Simulation summary

r2SCAN+rVV10 gives the etch step *Al + *OH + HF(g) + HF(g) → *Al-F + HF(g) + H2O(g) (HF turning OH into H2O, with a second HF as the proton's relay) on amorphous Al2O3 surface bearing 7.2 OH per square nanometre (in-plane supercell area: 1.11 nm2) (remark: one patch of a glass that a learned potential made; other bonds change too; the surface is metastable, as it has a lower form) a ZPE correction to the activation energy from the adsorbed state of -0.03 eV and a zero-point correction to the joint adsorption energy of both molecules before they react of 0.18 eV. r2SCAN+rVV10 predicts that the reaction O-SiMe3* + SiH(NMe2)3 → O-SiH(NMe2)2* + SiMe3(NMe2) (inhibitor's displacement; following O-H* + SiMe3(NMe2) → O-SiMe3* + HNMe2; the grafted Si is bonded to one O of the surface) on α-cristobalite SiO2(101) surface with a single-silanol density of 4.9 nm⁻² (1.63 nm² simulation cell) has a ZPE correction to the activation barrier, relative to the adsorbed state of -0.04 eV, a zero-point energy correction to the transition-state energy relative to the separated reactants of -0.03 eV, a zero-point correction to E_ads before reaction of 0.00 eV and a ΔE_ZPE of the overall reaction, from separated reactants to separated products of 0.00 eV. r2SCAN+rVV10 gives the etch step (*Si)3SiH + HF(g) + H2O(g) → (*Si)3SiF + H2(g) + H2O(g) (HF replacing H, with H2O as the proton's relay) on Si(111), with one H on each top Si atom (1.15 nm² cell) a ZPE correction to the activation energy from the adsorbed state of -0.04 eV, a zero-point energy correction to the transition-state energy, relative to the separated reactants of 0.11 eV, a zero-point correction to the joint adsorption energy of both molecules before they react of 0.15 eV and a zero-point contribution to the reaction energy with reactants and products both at infinite separation of -0.12 eV. r2SCAN+rVV10 predicts that the reaction PH3(g) → PH2* + H* (dissociative adsorption; PH2 goes to the Ga atom and H to the As atom) at two bonded surface atoms (bare Ga and bare As) on clean Al0.5Ga0.5As(110) (1.36 nm² cell) (remark: one random arrangement of the alloy) has a ZPE correction to the activation barrier, relative to the adsorbed state of -0.11 eV, a zero-point energy correction to the transition-state energy relative to the separated reactants of -0.04 eV, a zero-point correction to E_ads before reaction of 0.08 eV and a change in zero-point energy from the separated reactants to the product of 0.03 eV. r2SCAN+rVV10 predicts that the etch step (*Ge)2(*GeBr)GeBr + Br2(g) → (*Ge)2GeBr2 + *GeBr2 (Br2 breaking the Ge-Ge dimer bond) on Ge(100)-(2×1), with one Br on each dimer atom (1.28 nm² cell) has a zero-point energy correction to the barrier relative to the adsorbed reactant of 0.00 eV, a ZPE correction to the transition-state energy relative to the separated reactants of 0.00 eV, a ΔZPE for reactant adsorption of 0.01 eV and a ΔZPE_rxn (separated reactants → product) of 0.02 eV. r2SCAN+rVV10 gives the reaction PH2* → PH* + H* (decomposition of an adsorbed fragment; the group's H moves to a surface As atom that is three or more bonds from its site, and its P atom bonds to a surface Ga atom that is two bonds from its site) at a threefold atom at the trench's edge and the dimer atom that it bears (Ga-PH2 and As-H) on otherwise clean GaAs(001)-β2(2×4) (2.55 nm² cell) a zero-point vibrational energy correction to the barrier height of -0.08 eV and a zero-point correction to ΔE_rxn of 0.00 eV. r2SCAN+rVV10 predicts that the reaction CH4(g) → CH3* + H* (dissociative adsorption; CH3 goes to the Ga rest atom and H to the Ga adatom) at an adatom and the nearest rest atom (bare Ga and bare Ga) on clean GaN(0001)-2×2 with Ga adatoms (1.05 nm² cell) has a ZPE correction to the activation barrier, relative to the adsorbed state of -0.15 eV, a zero-point energy correction to the transition-state energy relative to the separated reactants of -0.13 eV, a zero-point correction to E_ads before reaction of 0.03 eV and a change in zero-point energy from the separated reactants to the product of -0.03 eV. r2SCAN+rVV10 gives the reaction PH3(g) → PH2* + H* (dissociative adsorption) at the two atoms of one dimer (bare Si and bare Si) on clean Si0.5Ge0.5(001)-(2×1), coherently strained to the Si lattice constant (−2.0%) (2.36 nm² simulation cell) (remark: one random arrangement of the alloy) a ZPE correction to the activation barrier, relative to the adsorbed state of -0.09 eV, a zero-point energy correction to the transition-state energy relative to the separated reactants of 0.00 eV, a zero-point correction to E_ads before reaction of 0.09 eV and a change in zero-point energy from the separated reactants to the product of 0.06 eV. r2SCAN+rVV10 gives the reaction O-H* + HfCl4 → O-HfCl3* + HCl (first ligand exchange) on hydroxylated rutile SnO2(110), with 4.7 terminal OH and 4.7 bridging OH per nm² (1.29 nm² cell) (remark: a more strongly bound state lies off this path; sensitive to the slab's thickness) a ZPE correction to the activation barrier, relative to the adsorbed state of -0.06 eV and a zero-point correction to E_ads before reaction of 0.02 eV. r2SCAN+rVV10 gives the reaction CH3* → CH2* + H* (decomposition of an adsorbed fragment; the group's H moves to a surface Si atom that is two bonds from its site) at two neighbouring atoms of a step's edge (Si-CH3 and bare Si) on otherwise hydrogen-terminated 4H-SiC(000-1) surface with steps one bilayer high (2.62 nm² simulation cell) a zero-point vibrational energy correction to the barrier height of -0.17 eV and a zero-point correction to ΔE_rxn of -0.12 eV. r2SCAN+rVV10 predicts that the reaction O-H* + MoO2Cl2 → O-MoO2Cl* + HCl (first ligand exchange) on amorphous InGaZnO4 with 6.9 OH per nm² (1.16 nm² cell) (remark: one patch of a glass that a learned potential made) has a ZPE correction to the activation barrier, relative to the adsorbed state of -0.15 eV, a zero-point energy correction to the transition-state energy relative to the separated reactants of -0.11 eV, a zero-point correction to E_ads before reaction of 0.04 eV and a ΔE_ZPE of the overall reaction, from separated reactants to separated products of -0.11 eV. r2SCAN+rVV10 gives the etch step (*N)3SiF + HF(g) + NH3(g) → (*N)2SiF2 + *NH + NH3(g) (HF breaking the Si-N back bond, with NH3 as the proton's relay) on amorphous Si3N4 functionalized with NH2 (4.3/nm²) and NH (4.3/nm²) (cleavage of the 1.74 Å bond of the Si initially coordinated by F at 1.61 Å and N at 1.74, 1.74 and 1.75 Å, cell area 1.16 nm²) (remark: one patch of a glass that a learned potential made; one site of one small amorphous model; the surface is metastable, as it has a lower form) a zero-point energy correction to the barrier relative to the adsorbed reactant of 0.01 eV, a ZPE correction to the transition-state energy relative to the separated reactants of 0.16 eV and a ZPE contribution to E_coads of both molecules before reaction of 0.15 eV. r2SCAN+rVV10 predicts that the reaction B(C2H5)3(g) → B(C2H5)2* + C2H5* (dissociative adsorption; B(C2H5)2 goes to the N atom and C2H5 to the In atom) at two bonded surface atoms (bare In and bare N) on clean (10-10)-oriented InN surface (1.61 nm² simulation cell) has a ZPE correction to the activation barrier, relative to the adsorbed state of 0.01 eV, a zero-point energy correction to the transition-state energy relative to the separated reactants of -0.02 eV, a zero-point correction to E_ads before reaction of -0.03 eV and a change in zero-point energy from the separated reactants to the product of 0.00 eV. r2SCAN+rVV10 predicts that the reaction Hf(NMe2)4 → Hf(NMe2)3* + NMe2* (dissociative adsorption) on bare monoclinic ZrO2(-111) (1.33 nm² simulation cell) has a ZPE correction to the activation barrier, relative to the adsorbed state of -0.01 eV, a zero-point energy correction to the transition-state energy relative to the separated reactants of -0.02 eV, a zero-point correction to E_ads before reaction of -0.01 eV and a change in zero-point energy from the separated reactants to the product of -0.01 eV. r2SCAN+rVV10 gives the reaction TaCl5 → TaCl4* + Cl* (dissociative adsorption) on bare Ru(0001) (1.01 nm² cell) a ZPE correction to the activation barrier, relative to the adsorbed state of 0.00 eV, a zero-point energy correction to the transition-state energy relative to the separated reactants of 0.01 eV, a zero-point correction to E_ads before reaction of 0.01 eV and a change in zero-point energy from the separated reactants to the product of 0.01 eV. r2SCAN+rVV10 gives the reaction Si2H6(g) → Si2H5* + H* (dissociative adsorption; Si2H5 goes to the P atom and H to the Si atom) at the two atoms of one dimer (bare Si and bare P) on clean Si(001)-(2×1) surface (2.36 nm² simulation cell) a ZPE correction to the activation barrier, relative to the adsorbed state of 0.00 eV, a zero-point energy correction to the transition-state energy relative to the separated reactants of 0.02 eV, a zero-point correction to E_ads before reaction of 0.02 eV and a change in zero-point energy from the separated reactants to the product of 0.06 eV. r2SCAN+rVV10 gives the etch step Cl2(g) → Cl (on 1 Mg) + Cl (on 1 O) (Cl2 breaking its Cl-Cl bond) on pristine MgO(100) (lateral cell size: 1.41 nm²) a zero-point energy correction to the barrier relative to the adsorbed reactant of -0.01 eV, a ZPE correction to the transition-state energy relative to the separated reactants of 0.01 eV, a ΔZPE for reactant adsorption of 0.01 eV and a ΔZPE_rxn (separated reactants → product) of 0.01 eV. r2SCAN+rVV10 gives the etch step *Al + *NH2 + HF(g) → *Al-F + NH3(g) (HF turning NH2 into NH3) on NH2/NH3-terminated AlN(0001) (3:1 ratio, all topmost Al sites occupied) (lateral cell size: 1.00 nm²) (remark: the polar slab has an unscreened field; the saddle covers only a later part of the step) a zero-point correction to the activation barrier (from the start of the path) of 0.04 eV and a ZPE correction to the transition-state energy relative to the separated reactants of 0.16 eV. r2SCAN+rVV10 predicts that the etch step *WO2Cl + *Cl → WO2Cl2(g) (the W is an adatom, and takes Cl from the terrace) on W(110) with a terrace Cl coverage of 3.5 nm⁻² (in-plane supercell area: 1.13 nm2) has a ΔE_ZPE for the activation barrier of -0.01 eV and a zero-point energy correction to the reaction energy, products separated of -0.02 eV.